Relaxed structures from a DFT study of these cases:
- an N vacancy with added H near the interface of Al2O3 on GaN(0001)
- an N vacancy near the interface of Al2O3 on GaN(0001)

They can include metastable forms and reference structures, such as a clean host or a free molecule. Learned potentials proposed many of the starting structures, and made any amorphous part.

A periodic cell (Al52Ga75H5N74O79, charge +4), relaxed in r2SCAN:
285
Lattice="11.4785 0 0 -0.4415 11.47 0 -0.3313 -0.3754 23.6772" pbc="T T T"
N 2.538 3.988 0.024
N 7.847 5.492 0.037
N 0.79 10.099 0.032
N 8.726 2.456 0.098
N 10.929 4.784 0.068
N 6.534 0.173 0.216
N 0.334 1.687 0.169
N 4.755 6.252 0.152
N 6.955 8.551 0.151
N 3.905 9.374 0.158
N 1.681 7.07 0.281
N 10.021 7.839 0.289
N 9.146 10.895 0.276
Ga 5.155 1.481 0.637
Ga 2.161 2.187 0.645
Ga 7.343 3.733 0.639
Ga 10.463 3.003 0.692
Ga 4.311 4.455 0.702
Ga 1.215 5.193 0.652
Ga 9.559 6.003 0.739
Ga 6.558 6.747 0.742
Ga 3.532 7.588 0.723
Ga 2.545 10.629 0.702
Ga 8.289 0.733 0.818
Ga 0.298 8.391 0.755
Ga 5.669 9.836 0.785
Ga 10.953 11.345 0.762
Ga 8.663 9.099 0.856
N 5.18 1.439 2.652
N 2.109 2.196 2.651
N 10.498 2.959 2.693
N 7.393 3.729 2.669
N 4.302 4.485 2.699
N 1.233 5.235 2.677
N 9.605 6.02 2.724
N 6.529 6.785 2.726
N 3.463 7.566 2.732
N 5.642 9.857 2.743
N 2.534 10.614 2.695
N 10.95 11.372 2.73
N 8.282 0.693 2.763
N 0.336 8.33 2.768
N 8.712 9.099 2.799
Ga 1.685 7.038 2.884
Ga 10.925 4.731 3.212
Ga 6.502 0.189 3.329
Ga 3.436 0.932 3.304
Ga 0.357 1.695 3.302
Ga 8.713 2.482 3.318
Ga 5.64 3.206 3.302
Ga 2.561 3.955 3.302
Ga 7.835 5.491 3.322
Ga 4.776 6.25 3.309
Ga 10.02 7.808 3.337
Ga 3.872 9.375 3.322
Ga 6.942 8.57 3.369
Ga 0.798 10.125 3.36
Ga 9.169 10.893 3.366
H -0.082 6.052 4.904
N 11.086 5.119 5.215
N 6.511 0.188 5.292
N 3.432 0.905 5.282
N 0.36 1.714 5.296
N 8.729 2.48 5.299
N 5.645 3.219 5.28
N 2.567 3.947 5.293
N 7.855 5.505 5.296
N 4.757 6.265 5.285
N 10.028 7.825 5.322
N 6.94 8.582 5.329
N 3.856 9.36 5.294
N 0.788 10.115 5.326
N 9.181 10.896 5.333
Ga 5.188 1.447 5.947
Ga 4.341 4.474 5.945
Ga 11.372 -0.064 5.998
Ga 8.257 0.666 5.962
Ga 2.143 2.124 5.989
Ga 7.391 3.736 5.961
Ga 9.523 6.077 6.033
Ga 6.567 6.784 5.952
Ga 8.673 9.134 5.977
Ga 5.658 9.906 5.959
Ga 2.551 10.626 5.995
Ga 10.416 2.691 6.07
Ga 3.783 7.661 6.058
Ga 0.052 8.596 6.133
Ga 1.215 4.825 6.199
N -0.074 -0.099 7.941
N 8.295 0.667 7.904
N 5.173 1.44 7.885
N 2.098 2.193 7.934
N 10.524 2.955 7.937
N 7.416 3.734 7.899
N 4.312 4.498 7.872
N 9.594 6.015 7.938
N 6.534 6.806 7.885
N 3.42 7.559 7.889
N 8.761 9.087 7.915
N 5.624 9.872 7.892
N 2.526 10.619 7.923
N 1.217 5.226 8.007
N 0.333 8.305 7.954
Ga 5.642 3.213 8.525
Ga 4.785 6.263 8.534
Ga 6.969 8.612 8.542
Ga 6.51 0.198 8.573
Ga 3.436 0.921 8.611
Ga 8.709 2.441 8.582
Ga 2.621 3.934 8.627
Ga 7.818 5.514 8.602
Ga 1.675 7.051 8.598
Ga 3.865 9.386 8.581
Ga 9.188 10.877 8.608
Ga 0.367 1.652 8.682
Ga 10.86 4.747 8.652
Ga 10.023 7.78 8.651
Ga 0.8 10.107 8.673
N 5.636 3.244 10.432
N 4.781 6.312 10.425
N 6.491 0.243 10.5
N 3.4 0.912 10.542
N 8.748 2.444 10.49
N 2.61 3.963 10.539
N 7.811 5.528 10.538
N 1.696 7.022 10.54
N 6.986 8.661 10.454
N 3.852 9.366 10.486
N 9.22 10.88 10.534
N 0.348 1.628 10.638
N 10.873 4.734 10.576
N 10.063 7.746 10.563
N 0.797 10.01 10.596
Ga 1.229 5.208 11.039
Ga 7.393 3.71 11.08
Ga 4.394 4.543 11.112
Ga 6.511 6.867 11.114
Ga 3.491 7.582 11.113
Ga 8.764 9.111 11.137
Ga 5.635 9.922 11.093
Ga 8.277 0.659 11.207
Ga 5.152 1.509 11.187
Ga 2.132 2.192 11.246
Ga 10.476 2.914 11.194
Ga 2.538 10.601 11.245
Ga 9.528 6.016 11.329
Ga 0.335 8.228 11.292
Ga -0.517 11.262 11.348
H 8.311 0.584 12.734
O 1.103 5.037 12.847
O 4.775 1.938 12.939
O 7.322 3.341 12.878
O 4.816 4.784 12.921
O 6.594 7.406 12.854
O 3.898 7.513 12.892
O 9.082 8.962 12.943
O 5.32 10.024 12.885
O 1.829 2.45 13.05
O 10.397 3.009 13.098
O -0.248 10.714 13.12
O 2.544 10.819 13.095
O 9.036 6.128 13.151
O 0.233 7.839 13.156
Al 8.148 7.678 13.71
Al 5.61 3.292 13.767
Al 0.513 3.604 13.822
Al 5.302 8.418 13.836
Al 8.722 2.906 13.923
Al 4.068 6.072 13.923
Al 0.863 6.388 13.968
Al 4.146 10.937 13.969
Al 10.571 9.203 14.119
Al 1.138 11.108 14.357
Al 2.852 2.379 14.525
O 2.468 6.178 14.746
O 8.672 1.324 14.756
O -0.262 5.23 14.843
Al 9.361 5.738 14.939
O 6.968 8.643 14.869
O 5.562 0.495 15.014
O 4.13 3.583 14.984
O 4.257 9.449 14.98
O 5.091 6.877 15.08
O 9.639 7.629 15.11
O 3.089 0.707 15.187
O 6.679 2.984 15.223
O 8.98 4.033 15.199
O 0.701 9.561 15.229
O 9.449 10.264 15.244
O 0.454 0.757 15.252
Al 10.17 0.523 15.407
O 1.384 3.134 15.354
Al 7.048 1.18 15.606
O 7.551 5.971 15.673
Al 7.961 9.665 15.961
Al 6.508 7.339 16.151
Al 7.455 4.244 16.288
Al 4.526 0.853 16.505
Al 2.488 6.529 16.479
Al -0.089 5.165 16.647
O 7.258 11.114 16.581
Al 0.644 2.037 16.664
Al 4.32 3.964 16.715
Al 4.102 9.194 16.671
O 10.332 1.575 16.822
O 0.765 6.69 16.756
O 2.66 8.225 16.863
Al 0.96 8.936 16.87
O 9.777 5.838 16.987
Al 9.59 7.617 17.042
O 7.957 8.295 17.105
O 6.154 1.472 17.217
O 3.795 2.367 17.261
O 5.896 4.544 17.341
O 3.183 5.206 17.415
O 5.342 8.079 17.369
O 10.736 8.899 17.44
O 0.143 3.683 17.538
O 3.999 10.777 17.479
O 8.485 3.852 17.783
Al 9.476 2.457 18.048
Al 7.117 0.373 18.094
O 1.519 1.446 18.163
O 1.535 9.817 18.451
Al 9.052 5.369 18.719
O 8.474 1.175 18.779
Al 3.267 2.304 18.944
O 9.676 7.196 19.033
Al 5.067 7.682 19.069
Al 10.285 9.35 19.099
Al 1.544 -0.037 19.173
Al 5.873 4.635 19.161
O 5.908 10.789 19.269
O -0.625 11.057 19.278
Al 0.315 3.463 19.378
O 2.153 3.674 19.441
Al 2.905 5.337 19.365
O 4.63 6.013 19.427
O 1.623 6.643 19.419
O 8.698 10.132 19.406
Al 4.1 10.656 19.367
O 10.536 2.224 19.475
O 3.743 8.813 19.475
O 3.387 0.591 19.601
O 4.807 3.261 19.647
O 10.663 4.937 19.571
Al 1.927 8.448 19.638
Al 9.867 0.517 19.684
O 7.502 5.215 19.703
Al -0.223 6.684 19.848
O 6.496 8.089 19.948
Al 7.118 9.681 19.864
O 0.09 8.524 20.09
O 1.576 -0.293 21.13
O 6.708 2.036 21.347
O 0.515 3.572 21.322
O 3.01 5.176 21.307
O 3.984 10.631 21.334
O 9.338 0.645 21.422
Al 5.231 2.919 21.497
O 5.788 4.745 21.541
O 2.02 8.624 21.477
Al 3.163 0.452 21.64
O 3.425 2.273 21.552
O 8.918 3.849 21.571
Al 7.574 5.125 21.611
O 10.802 6.349 21.598
O 7.233 9.755 21.645
O 8.01 6.908 21.737
Al 0.463 9.588 21.732
Al 2.237 3.629 21.764
Al 10.578 4.521 21.793
O 4.83 7.633 21.757
O 10.025 9.27 21.773
Al 8.327 2.124 21.871
Al 4.476 5.888 21.942
Al 6.625 8.066 21.869
Al 3.661 8.999 21.951
Al 9.609 7.538 22.122
Al 8.757 10.484 22.118
H -0.017 1.285 22.823
H 6.236 -0.227 22.87
H 1.345 6.751 22.933
N 3.089 0.506 23.641
N 5.26 2.856 23.654

A periodic cell (Al52Ga75H5N74O79, charge +4), relaxed in r2SCAN:
285
Lattice="11.4785 0 0 -0.4415 11.47 0 -0.3313 -0.3754 23.6772" pbc="T T T"
N 2.543 3.985 0.033
N 10.945 4.765 0.05
N 7.854 5.483 0.031
N 0.803 10.1 0.02
N 8.736 2.45 0.099
N 6.542 0.169 0.219
N 0.342 1.679 0.167
N 4.771 6.247 0.152
N 6.968 8.547 0.157
N 3.915 9.369 0.161
N 1.701 7.05 0.267
N 10.039 7.821 0.302
N 9.154 10.886 0.279
Ga 5.162 1.478 0.637
Ga 2.167 2.183 0.649
Ga 7.35 3.724 0.639
Ga 10.474 2.996 0.707
Ga 4.319 4.452 0.704
Ga 1.213 5.181 0.673
Ga 9.576 5.963 0.725
Ga 6.572 6.74 0.742
Ga 3.544 7.58 0.721
Ga 0.337 8.382 0.719
Ga 2.555 10.629 0.697
Ga 8.298 0.73 0.82
Ga 5.679 9.832 0.787
Ga 10.962 11.341 0.759
Ga 8.678 9.091 0.856
N 5.185 1.436 2.652
N 2.114 2.193 2.65
N 10.508 2.954 2.688
N 7.396 3.722 2.664
N 4.31 4.487 2.698
N 1.228 5.228 2.703
N 9.624 5.966 2.7
N 6.548 6.787 2.732
N 3.48 7.561 2.732
N 0.388 8.332 2.724
N 2.542 10.615 2.693
N 10.953 11.364 2.727
N 8.29 0.682 2.766
N 8.753 9.068 2.817
N 5.657 9.852 2.752
Ga 1.707 7.019 2.897
Ga 10.1 7.743 3.186
Ga 6.508 0.192 3.331
Ga 3.438 0.933 3.304
Ga 0.358 1.691 3.314
Ga 8.726 2.481 3.321
Ga 5.644 3.205 3.3
Ga 2.568 3.952 3.306
Ga 10.939 4.713 3.326
Ga 7.848 5.481 3.318
Ga 4.793 6.248 3.311
Ga 3.878 9.373 3.313
Ga 0.803 10.125 3.348
Ga 6.966 8.569 3.364
Ga 9.179 10.881 3.357
N 10.16 7.623 5.212
H 9.216 8.012 5.186
N 6.508 0.2 5.299
N 3.421 0.911 5.282
N 0.354 1.701 5.295
N 8.727 2.5 5.296
N 5.634 3.228 5.277
N 2.56 3.975 5.29
N 10.958 4.706 5.306
N 7.868 5.517 5.293
N 4.78 6.279 5.288
N 6.941 8.607 5.344
N 3.831 9.362 5.289
N 0.757 10.113 5.316
N 9.172 10.94 5.337
Ga 5.171 1.46 5.946
Ga 7.384 3.743 5.949
Ga 4.329 4.486 5.939
Ga 11.367 -0.014 6.012
Ga 8.246 0.767 5.962
Ga 2.12 2.144 5.975
Ga 10.475 2.904 5.983
Ga 9.617 5.896 6.002
Ga 6.59 6.784 5.968
Ga 5.591 9.935 5.959
Ga 2.522 10.634 5.991
Ga 1.149 4.869 6.124
Ga 3.781 7.657 6.056
Ga 0.006 8.629 6.135
Ga 8.413 9.455 6.178
N 8.282 0.666 7.908
N 5.162 1.445 7.884
N 2.087 2.2 7.924
N 10.51 2.947 7.932
N 7.406 3.738 7.892
N 4.307 4.506 7.866
N 9.594 6.009 7.919
N 6.529 6.813 7.896
N 3.409 7.567 7.885
N 0.305 8.311 7.939
N 5.611 9.877 7.894
N 2.509 10.623 7.919
N -0.086 -0.097 7.951
N 1.203 5.244 7.962
N 8.738 9.112 7.978
Ga 5.634 3.22 8.521
Ga 4.773 6.264 8.533
Ga 6.497 0.21 8.579
Ga 3.419 0.933 8.604
Ga 8.722 2.453 8.569
Ga 2.599 3.951 8.592
Ga 10.861 4.728 8.642
Ga 7.82 5.512 8.595
Ga 1.66 7.046 8.579
Ga 10.016 7.757 8.645
Ga 6.923 8.603 8.587
Ga 3.843 9.392 8.582
Ga 0.344 1.675 8.665
Ga 0.785 10.114 8.675
Ga 9.192 10.925 8.662
N 5.624 3.249 10.43
N 4.77 6.318 10.423
N 6.475 0.249 10.504
N 3.387 0.917 10.537
N 8.735 2.447 10.487
N 2.596 3.973 10.514
N 7.803 5.533 10.534
N 1.683 7.029 10.525
N 6.968 8.666 10.481
N 3.839 9.372 10.486
N 0.337 1.632 10.631
N 10.865 4.741 10.572
N 10.047 7.752 10.554
N 0.783 10.014 10.596
N 9.206 10.894 10.569
Ga 1.219 5.215 11.03
Ga 7.384 3.713 11.075
Ga 4.378 4.546 11.102
Ga 6.499 6.86 11.126
Ga 3.478 7.587 11.111
Ga 8.754 9.116 11.146
Ga 5.616 9.932 11.104
Ga 8.255 0.677 11.222
Ga 5.134 1.518 11.188
Ga 2.117 2.203 11.227
Ga 10.466 2.919 11.188
Ga 2.526 10.608 11.243
Ga 9.521 6.016 11.326
Ga 0.324 8.231 11.286
Ga -0.519 11.275 11.359
H 8.266 0.597 12.748
O 1.106 5.04 12.84
O 4.76 1.947 12.944
O 7.317 3.348 12.876
O 4.809 4.788 12.912
O 6.587 7.4 12.863
O 3.892 7.516 12.889
O 9.077 8.958 12.947
O 5.309 10.027 12.893
O 1.83 2.455 13.036
O 10.396 3.011 13.094
O 9.034 6.128 13.149
O 0.227 7.839 13.149
O -0.252 10.713 13.124
O 2.537 10.817 13.092
Al 8.143 7.673 13.715
Al 5.609 3.299 13.765
Al 0.517 3.603 13.814
Al 5.295 8.42 13.84
Al 8.72 2.908 13.921
Al 4.063 6.073 13.92
Al 0.863 6.389 13.961
Al 4.134 10.942 13.978
Al 10.568 9.2 14.121
Al 1.136 11.104 14.357
Al 2.865 2.377 14.505
O 2.464 6.181 14.744
O 8.677 1.326 14.756
O -0.258 5.231 14.839
Al 9.365 5.737 14.937
O 6.965 8.644 14.872
O 5.567 0.496 15.014
O 4.133 3.59 14.98
O 4.25 9.451 14.985
O 5.086 6.878 15.079
O 9.641 7.628 15.11
O 3.099 0.704 15.177
O 6.682 2.984 15.22
O 8.982 4.034 15.197
O 0.702 9.555 15.227
O 9.45 10.263 15.245
O 0.459 0.752 15.253
O 1.393 3.129 15.343
Al 10.173 0.522 15.408
Al 7.053 1.181 15.606
O 7.551 5.972 15.667
Al 7.962 9.663 15.963
Al 6.507 7.338 16.151
Al 7.458 4.244 16.287
Al 4.534 0.856 16.506
Al 2.489 6.529 16.477
Al -0.086 5.165 16.644
O 7.262 11.114 16.582
Al 0.652 2.038 16.658
Al 4.323 3.967 16.712
Al 4.103 9.195 16.676
O 10.339 1.577 16.819
O 0.766 6.69 16.76
O 2.662 8.224 16.866
Al 0.961 8.934 16.87
O 9.778 5.836 16.984
Al 9.592 7.615 17.044
O 7.96 8.293 17.106
O 6.161 1.473 17.218
O 3.801 2.368 17.258
O 5.901 4.546 17.341
O 3.189 5.21 17.413
O 5.344 8.078 17.369
O 10.738 8.899 17.439
O 0.153 3.684 17.532
O 4.004 10.779 17.48
O 8.489 3.849 17.781
Al 9.481 2.455 18.048
Al 7.123 0.373 18.095
O 1.524 1.447 18.16
O 1.539 9.817 18.449
Al 9.059 5.365 18.718
O 8.481 1.171 18.779
Al 3.277 2.305 18.943
O 9.683 7.191 19.03
Al 5.073 7.68 19.07
Al 10.29 9.349 19.098
Al 1.549 -0.036 19.171
Al 5.88 4.633 19.161
O 5.915 10.787 19.269
O -0.619 11.055 19.277
Al 0.329 3.457 19.371
O 2.165 3.676 19.43
Al 2.911 5.337 19.364
O 4.636 6.011 19.429
O 1.63 6.643 19.42
O 8.705 10.128 19.411
Al 4.107 10.657 19.369
O 10.543 2.223 19.471
O 3.75 8.814 19.474
O 3.394 0.592 19.6
O 4.818 3.256 19.646
O 10.672 4.932 19.569
Al 1.934 8.447 19.636
Al 9.875 0.517 19.686
O 7.51 5.214 19.702
Al -0.216 6.681 19.847
O 6.503 8.086 19.949
Al 7.123 9.679 19.866
O 0.096 8.523 20.089
O 1.583 -0.293 21.125
O 6.717 2.032 21.349
O 0.53 3.564 21.312
O 3.016 5.174 21.31
O 3.991 10.63 21.334
O 9.346 0.639 21.424
Al 5.239 2.915 21.497
O 5.796 4.741 21.538
O 2.029 8.624 21.475
Al 3.169 0.453 21.638
O 3.431 2.274 21.552
O 8.926 3.843 21.567
Al 7.582 5.119 21.61
O 10.809 6.343 21.597
O 7.237 9.752 21.647
O 8.018 6.904 21.741
Al 0.471 9.588 21.725
Al 2.245 3.628 21.775
Al 10.59 4.51 21.783
O 4.839 7.631 21.76
O 10.031 9.26 21.779
Al 8.336 2.119 21.874
Al 4.486 5.884 21.941
Al 6.634 8.062 21.87
Al 3.669 8.998 21.951
Al 9.618 7.528 22.13
Al 8.763 10.477 22.119
H -0.009 1.282 22.821
H 6.245 -0.232 22.873
H 1.378 6.701 22.919
N 3.097 0.505 23.639
N 5.266 2.852 23.653

A periodic cell (Al52Ga75H5N74O79, charge +2), relaxed in r2SCAN:
285
Lattice="11.4785 0 0 -0.4415 11.47 0 -0.3313 -0.3754 23.6772" pbc="T T T"
N 7.85 5.496 0.038
N 8.734 2.456 0.104
N 2.522 4.012 0.076
N 10.95 4.79 0.112
N 0.797 10.091 0.062
N 6.539 0.169 0.225
N 0.337 1.698 0.176
N 4.738 6.268 0.179
N 6.963 8.552 0.156
N 3.902 9.359 0.193
N 1.669 7.07 0.288
N 10.048 7.832 0.316
N 9.154 10.89 0.284
Ga 5.168 1.488 0.644
Ga 2.162 2.2 0.675
Ga 10.465 3.015 0.739
Ga 7.348 3.735 0.655
Ga 4.311 4.465 0.736
Ga 2.559 10.639 0.704
Ga 8.297 0.734 0.838
Ga 1.217 5.237 0.787
Ga 9.563 5.989 0.778
Ga 6.551 6.748 0.761
Ga 3.475 7.572 0.814
Ga 0.336 8.373 0.819
Ga 5.67 9.827 0.812
Ga 10.959 11.354 0.758
Ga 8.678 9.088 0.874
N 5.217 1.45 2.647
N 2.115 2.19 2.665
N 10.484 2.985 2.702
N 7.391 3.713 2.665
N 4.307 4.484 2.711
N 9.573 5.962 2.737
N 6.526 6.783 2.731
N 2.599 10.658 2.688
N 10.935 11.422 2.719
N 8.295 0.681 2.773
N 1.227 5.227 2.76
N 3.423 7.556 2.782
N 0.308 8.117 2.8
N 8.722 9.084 2.807
N 5.644 9.851 2.758
Ga 3.497 0.995 3.332
Ga 0.334 1.77 3.348
Ga 5.65 3.217 3.325
Ga 2.564 3.953 3.348
Ga 4.772 6.259 3.345
Ga 6.517 0.181 3.361
Ga 8.716 2.477 3.362
Ga 10.923 4.742 3.377
Ga 7.809 5.467 3.353
Ga 9.934 7.71 3.384
Ga 6.943 8.564 3.397
Ga 3.882 9.352 3.371
Ga 9.17 10.876 3.401
Ga 1.729 6.937 3.458
H 0.355 8.805 3.546
Ga 0.923 10.559 3.47
N 6.516 0.173 5.311
N 3.426 0.935 5.292
N 0.35 1.688 5.307
N 8.742 2.466 5.319
N 5.643 3.219 5.287
N 2.542 3.985 5.311
N 10.942 4.752 5.332
N 7.841 5.509 5.307
N 4.742 6.282 5.302
N 10.071 7.789 5.326
N 6.969 8.578 5.34
N 3.857 9.347 5.318
N 0.796 10.108 5.32
N 9.188 10.873 5.343
Ga 4.323 4.486 5.934
Ga 11.363 -0.069 6.02
Ga 8.284 0.679 5.967
Ga 5.196 1.446 5.957
Ga 2.104 2.19 5.986
Ga 10.499 2.95 5.991
Ga 7.405 3.728 5.96
Ga 1.209 5.193 6.003
Ga 9.595 6.006 5.982
Ga 6.533 6.79 5.957
Ga 3.464 7.569 5.952
Ga 0.316 8.331 5.994
Ga 8.738 9.091 5.984
Ga 5.649 9.866 5.967
Ga 2.575 10.636 6.004
N -0.073 -0.102 7.949
N 8.294 0.661 7.911
N 5.175 1.444 7.893
N 2.095 2.196 7.932
N 10.521 2.946 7.938
N 7.415 3.732 7.901
N 4.314 4.503 7.865
N 1.217 5.264 7.936
N 9.603 6.014 7.915
N 6.536 6.808 7.89
N 3.409 7.563 7.873
N 0.355 8.306 7.91
N 8.768 9.083 7.919
N 5.63 9.873 7.901
N 2.532 10.627 7.924
Ga 5.638 3.225 8.515
Ga 4.769 6.287 8.493
Ga 6.977 8.609 8.527
Ga 3.865 9.362 8.548
Ga 6.512 0.198 8.566
Ga 3.427 0.934 8.599
Ga 0.349 1.666 8.648
Ga 8.735 2.443 8.554
Ga 2.58 3.97 8.552
Ga 10.893 4.741 8.592
Ga 7.835 5.519 8.571
Ga 1.676 7.05 8.591
Ga 10.056 7.778 8.594
Ga 0.794 10.086 8.627
Ga 9.189 10.874 8.594
N 5.631 3.25 10.431
N 4.777 6.32 10.404
N 6.989 8.663 10.447
N 6.487 0.246 10.502
N 3.398 0.921 10.539
N 8.741 2.447 10.482
N 2.598 3.974 10.498
N 10.878 4.74 10.55
N 7.813 5.53 10.521
N 1.696 7.026 10.55
N 10.073 7.75 10.532
N 3.852 9.368 10.473
N 9.218 10.882 10.527
N 0.346 1.631 10.626
N 0.8 10.011 10.573
Ga 1.224 5.212 11.015
Ga 7.393 3.715 11.059
Ga 4.379 4.554 11.075
Ga 6.509 6.866 11.081
Ga 3.49 7.584 11.096
Ga 8.773 9.107 11.102
Ga 5.633 9.92 11.07
Ga 8.278 0.664 11.189
Ga 5.147 1.517 11.178
Ga 2.124 2.209 11.212
Ga 10.475 2.923 11.157
Ga 2.538 10.606 11.216
Ga 9.534 6.017 11.284
Ga 0.337 8.233 11.267
Ga -0.512 11.267 11.312
H 8.31 0.598 12.72
O 1.104 5.035 12.836
O 6.585 7.392 12.835
O 4.783 1.94 12.945
O 7.319 3.362 12.874
O 4.783 4.782 12.906
O 3.884 7.508 12.887
O 9.081 8.959 12.922
O 5.327 10.004 12.875
O 1.835 2.459 13.039
O 10.397 3.009 13.081
O 9.037 6.131 13.13
O -0.244 10.709 13.096
O 2.554 10.83 13.086
O 0.23 7.851 13.155
Al 5.607 3.309 13.748
Al 8.143 7.674 13.672
Al 0.512 3.598 13.799
Al 5.296 8.394 13.813
Al 8.728 2.905 13.895
Al 4.039 6.066 13.918
Al 0.848 6.384 13.946
Al 4.16 10.912 13.945
Al 10.572 9.203 14.083
Al 1.137 11.131 14.318
Al 2.851 2.397 14.516
O 8.662 1.331 14.752
O -0.28 5.233 14.829
O 2.44 6.195 14.756
Al 9.348 5.736 14.913
O 6.968 8.629 14.854
O 5.548 0.477 15.01
O 4.123 3.603 14.985
O 4.252 9.432 14.972
O 5.086 6.865 15.064
O 9.651 7.624 15.099
O 3.063 0.734 15.201
O 0.432 0.775 15.199
O 6.659 2.982 15.223
O 8.981 4.023 15.188
O 0.711 9.606 15.228
O 9.445 10.251 15.221
Al 10.154 0.509 15.381
O 1.37 3.142 15.354
Al 7.034 1.179 15.594
O 7.539 5.953 15.651
Al 7.96 9.65 15.945
Al 6.505 7.326 16.13
Al 7.461 4.231 16.285
Al 4.511 0.847 16.497
Al 2.44 6.508 16.5
Al 0.633 1.998 16.642
Al -0.138 5.098 16.635
O 7.258 11.102 16.568
Al 4.335 3.969 16.716
Al 4.082 9.174 16.662
O 10.33 1.485 16.838
O 0.749 6.563 16.855
O 2.612 8.224 16.854
Al 0.975 9.058 16.883
O 9.743 5.832 16.974
Al 9.616 7.616 17.017
O 7.971 8.281 17.087
O 6.149 1.454 17.209
O 3.808 2.372 17.267
O 5.913 4.538 17.354
O 3.213 5.214 17.416
O 5.335 8.068 17.355
O 10.761 8.906 17.435
O 0.04 3.599 17.52
O 3.982 10.765 17.468
O 8.495 3.832 17.779
Al 9.529 2.458 18.036
Al 7.134 0.372 18.083
O 1.521 1.415 18.135
O 1.551 9.847 18.472
Al 9.056 5.368 18.704
O 8.485 1.182 18.77
Al 3.27 2.316 18.946
O 9.694 7.226 19.019
Al 5.069 7.681 19.063
Al 10.269 9.313 19.108
Al 1.53 -0.026 19.198
Al 5.881 4.641 19.176
O 5.904 10.796 19.261
O -0.631 11.031 19.3
Al 0.306 3.474 19.384
O 2.134 3.682 19.381
Al 2.918 5.329 19.37
O 4.639 6.016 19.425
O 8.687 10.123 19.393
Al 4.091 10.656 19.361
O 10.552 2.208 19.497
O 10.687 4.958 19.5
O 1.655 6.647 19.452
O 3.745 8.815 19.45
O 3.389 0.604 19.613
Al 9.863 0.507 19.684
O 4.799 3.275 19.661
O 7.519 5.213 19.707
Al 1.938 8.449 19.651
Al -0.205 6.677 19.832
O 6.494 8.093 19.948
Al 7.108 9.687 19.87
O 0.105 8.519 20.093
O 1.573 -0.286 21.146
O 6.72 2.08 21.347
O 0.526 3.605 21.322
O 3.027 5.155 21.312
O 3.977 10.624 21.338
O 9.327 0.636 21.421
Al 5.229 2.943 21.524
O 5.793 4.771 21.546
O 2.03 8.639 21.485
O 3.405 2.291 21.563
O 8.948 3.859 21.586
Al 7.588 5.13 21.631
O 10.797 6.334 21.584
O 7.233 9.758 21.647
Al 3.164 0.463 21.652
O 8.023 6.918 21.741
Al 2.23 3.646 21.842
O 4.83 7.641 21.762
O 10.031 9.263 21.777
Al 0.468 9.585 21.75
Al 8.339 2.133 21.885
Al 10.6 4.524 21.881
Al 6.629 8.066 21.882
Al 4.47 5.898 21.98
Al 3.663 8.999 21.997
Al 8.758 10.479 22.131
Al 9.628 7.528 22.152
H -0.014 1.312 22.831
H 6.247 -0.241 22.88
H 1.329 6.724 22.943
N 3.094 0.519 23.644
N 5.257 2.868 23.649
